Computed values

- wurtzite gallium nitride [No. 186], (Mg_Ga + Va_Ga) complex, charge -1, spin 3/2, about C1 symmetry, nucleus: Ga with 4 N at 1.93 to 1.95 Å, 5.15 Å from the atom with the most spin: DD-PBE0 on HSE06 geometries (remark: the isotropic part lacks core polarization) isotropic hf interaction constant a of ⁶⁹Ga -31.3 MHz, Ga-69 dipolar hyperfine constant A_dip (A∥ = A_iso + 2A_dip) 1.03 MHz